With r2SCAN+SOC, we obtain for RbWF6 in R-3, rhombohedral (cell parameters taken from RbCrF6) (remark: doubtful: the cells may be in different spin or electronic states, so their differences needn't come from the stated change) a density of states within about 0.2 eV of the Fermi level of 1.328 states/eV per atom.